First-principles data

Within r2SCAN+rVV10, rutile TiO2 with 4 interstitial H and 1 Ti vacancy in 16 formula units (lowest arrangement found, stress-free, space group C2/m) (remark: not checked against measurements) is found to have a min. H bond length of 0.985 Å and an effective CN of H atoms of 1.